First-principles data

Calculations on Au substituting for Rh (site 1 of 3) in Zr3MoRh2 (P-3m1) (1 in 12) with r2SCAN+SOC yield an electronic DOS in a window of about ±0.4 eV centered on the Fermi energy of 0.559 states/eV per atom.